[r2SCAN] MoPd8 (I4/mmm, no. 139), (110) face, film thickness 17.4 Å: D(E) averaged from about 0.2 eV below to about 0.2 eV above EF = 0.844 states/eV per atom
[vdW-DF-C09] BaSrAu4, (100) film, about 7 Å thick ({11-20} on the underlying hexagonal axes), with Cu for the outermost Au: vacuum work function = 2.37 eV
[HSE06] In4AlBP4As2 (P1, no. 1): average distance d_avg from Al to the 4 nearest atoms = 2.413 Å
[HSE06+D3] InAlS3 (C2/m), sheet, 2 layers: computed band-gap energy = 2.69 eV
[M06-HF] Ag3TeSe2SF (Cm): onset energy of strong light absorption (abs. coeff. 10/μm) = 7.311 eV, reflectivity R(λ = 589 nm) = 10.53 %, refractive index at 589 nm = 1.961, optical constant k at λ = 589 nm = 0.000, refractive index at 193 nm = 2.391, optical constant k at λ = 193 nm = 0.000
[LDA] CaCu4Zn4 (I4/m) (remark: doubtful: it includes the strain energy of another functional's geometry): ΔEf = -0.09 eV atom⁻¹
[optB88-vdW] AlB2-type yttrium diboride, In_{Y} defect, 1-in-8 replacement: D(E) averaged from about 0.4 eV below to about 0.4 eV above EF = 0.309 states/eV per atom
[HSE06] TaNiSi (Pnma, no. 62), (100) face, film thickness 6.2 Å: computed band-gap energy = 0.00 eV
[HSE06] La3YCu4S4Te4 (P1): computed band-gap energy = 1.11 eV
[rVV10] NbW3SSe7 (Pm, no. 6), V_{W}× defect (site 1 of 3), 24-atom supercell, referenced to the pure elements (remark: doubtful: the cell, or its vacuum, may be too small for this result): E_f = 3.12 eV
[PBEsol] Ba2LiCuAs2 (Amm2): ΔEf = -0.73 eV atom⁻¹
[PET-MAD-S 1.6 (machine-learned potential)] In6Al5GeP10Sb2 (P3m1, no. 156), middle pair: pairwise interaction energy ΔE_int (positive = repulsive) = 0.151 eV